DFT results

(100) CdZnSSe surface in Pmn2<sub>1</sub>, film 6.1 angstroms in thickness by PET-OMat-S (machine-learned potential) => surface energy 0.30 J/m²
(001) Ba<sub>2</sub>IrO<sub>4</sub> surface in I4/mmm, film 13.2 angstroms in thickness by TM (remark: doubtful: it includes the strain energy of another functional's geometry) => surface energy 0.54 J/m²
IrCuO4 in I41md, (110) surface, 4.4 Å film by HISS (remark: doubtful: it includes the strain energy of another functional's geometry) => surface energy 1.07 J/m²
(100) SrAu<sub>2</sub>Sn<sub>2</sub> surface in P4/nmm, film 4.6 angstroms in thickness by rMS-RPBEl (remark: doubtful: it includes the strain energy of another functional's geometry) => surface energy 0.56 J/m²
(100) TiNi<sub>3</sub>Al<sub>4</sub> surface in I4/mmm, film 3.9 angstroms in thickness by HSEsol (remark: doubtful: it includes the strain energy of another functional's geometry) => surface energy 1.89 J/m²
(100) Pd<sub>5</sub>Sn surface in C2/m, film 12.4 angstroms in thickness by HSE06 (remark: doubtful: it includes the strain energy of another functional's geometry) => surface energy 1.42 J/m²
(100) Rb<sub>2</sub>PtTe<sub>2</sub> surface in Immm, film 10.0 angstroms in thickness by PET-OMat-S (machine-learned potential) => surface energy 0.57 J/m²
(101) Ta<sub>5</sub>W<sub>4</sub>Pt surface in P4/mmm, film 12.7 angstroms in thickness by PBEsol => surface energy 3.45 J/m²
(110) RhPdNiAl surface in F-43m, film 4.2 angstroms in thickness by SevenNet-l3i5 (machine-learned potential) => surface energy 1.55 J/m²
(010) Ba<sub>2</sub>MgAl<sub>2</sub>As<sub>4</sub> surface in C2/m, film 8.1 angstroms in thickness by r²SCAN => surface energy 0.86 J/m²
(10-10) TiNi<sub>2</sub> surface in P6<sub>3</sub>/mmc, film 8.1 angstroms in thickness by HSE06 (remark: doubtful: it includes the strain energy of another functional's geometry) => surface energy 2.27 J/m²
(101) BaIr<sub>2</sub>Sn<sub>2</sub> surface in I4/mmm, film 4.2 angstroms in thickness by r²SCAN => surface energy 0.89 J/m²
(001) Ti<sub>5</sub>MnIr<sub>6</sub> surface in P2/m, film 19.8 angstroms in thickness by r²SCAN (remark: not the ground state) => surface energy 2.09 J/m²
(101) Ti<sub>5</sub>PdSb<sub>2</sub> surface in I4/mcm, film 11.5 angstroms in thickness by SevenNet-l3i5 (machine-learned potential) => surface energy 1.17 J/m²
(010) La<sub>2</sub>PdCu surface in Amm2, film 5.9 angstroms in thickness by r²SCAN => surface energy 1.02 J/m²
(100) AgCd<sub>2</sub>GaSe<sub>4</sub> surface in I-42m, film 15.0 angstroms in thickness by HISS (remark: doubtful: it includes the strain energy of another functional's geometry) => surface energy 0.57 J/m²
Pt4Au5 in I4/mmm, (110) surface, 12.1 Å film by SG4 (remark: doubtful: it includes the strain energy of another functional's geometry) => surface energy 2.00 J/m²
(110) NbW<sub>2</sub>Mo<sub>4</sub> surface in I4mm, film 11.1 angstroms in thickness by r²SCAN+SOC (remark: doubtful: it includes the strain energy of another functional's geometry) => surface energy 3.12 J/m²
(100) LaAuAgGe<sub>2</sub> surface in I-4m2, film 8.7 angstroms in thickness by PET-MAD-S 1.6 (machine-learned potential) => surface energy 1.08 J/m²
(11-20) CrMo<sub>3</sub>C<sub>2</sub>N<sub>2</sub> surface in P3m1, film 7.0 angstroms in thickness by SevenNet-l3i5 (machine-learned potential) => surface energy 2.68 J/m²
(110) AgSnInSe<sub>3</sub> surface in Cmcm, film 11.3 angstroms in thickness by PET-MAD-S 1.6+D3(BJ) (machine-learned potential) => surface energy 0.51 J/m²
(110) Ba<sub>2</sub>SrCa surface in F-43m, film 16.6 angstroms in thickness by PBEsol => surface energy 0.40 J/m²
(101) La<sub>3</sub>Cu<sub>4</sub>P<sub>4</sub>O<sub>2</sub> surface in I4/mmm, film 7.9 angstroms in thickness by r²SCAN => surface energy 1.04 J/m²
(110) alpha-ZrSi surface, film 5.0 angstroms in thickness by PBEsol => surface energy 2.08 J/m²
MoRh in P4/mmm, (110) surface, 5.8 Å film by r²SCAN => surface energy 3.15 J/m²
(11-20) NaFeO<sub>6</sub>I surface in P312, film 7.5 angstroms in thickness by PET-OMat-S (machine-learned potential) => surface energy 0.70 J/m²
(001) Cs<sub>3</sub>H<sub>2</sub>F surface in Immm, film 13.0 angstroms in thickness by HISS+SOC (remark: doubtful: it includes the strain energy of another functional's geometry) => surface energy 0.21 J/m²
(110) LiTaCoAl surface in F-43m, film 12.5 angstroms in thickness by HISS (remark: doubtful: it includes the strain energy of another functional's geometry) => surface energy 2.57 J/m²
(010) Co<sub>3</sub>PdNi<sub>6</sub> surface in P2<sub>1</sub>/m, film 7.0 angstroms in thickness by r²SCAN => surface energy 2.36 J/m²
(110) CoPtNi<sub>2</sub> surface in P4mm, film 7.4 angstroms in thickness by optB88-vdW (remark: doubtful: it includes the strain energy of another functional's geometry) => surface energy 2.39 J/m²
(100) MgYSc surface in P4/nmm, film 8.4 angstroms in thickness by optB88-vdW (remark: doubtful: it includes the strain energy of another functional's geometry) => surface energy 1.23 J/m²
BaCaZnAs2 in Cmc21, (110) surface, 8.4 Å film by TM (remark: doubtful: it includes the strain energy of another functional's geometry) => surface energy 1.00 J/m²